PBE+D3(BJ) gives ordered Al$_{0.25}$In$_{0.75}$N [P-6m2] a calculated density of 4.794 g/cc, an average nearest-neighbor distance ⟨d$_{NN}$⟩ of 2.013 Å, a lattice constant a of 3.484 Å, a c of 14.09 Å and a mean In-site bond distance (CN = 3) of 2.014 Å.
DFT-PBE predicts that OSr$_2$Te [R-3m] (on the lattice of Ca2OTe) has an average nearest-neighbor distance ⟨d$_{NN}$⟩ of 2.719 Å and a mean Sr-site bond distance (CN = 3) of 2.602 Å.
DFT-PBE predicts that AgBa$_2$Sb [Fm-3m] (-0.5% biaxial strain in the (110) plane) (remark: doubtful: the gap is so narrow that the bands may be inverted) has an electron effective mass m* of 0.15 mₑ.
DFT-PBEsol predicts that ordered Cd$_{0.5}$Mg$_{0.5}$S$_{0.5}$Te$_{0.5}$ [R3m] has a calculated band gap of 0.66 eV.